DFT results

## BaH<sub>2</sub> (barium hydride) (Pnma), (001) slab, 7.8 Å film
HSEsol results
calculated lowest direct bandgap: 3.496 eV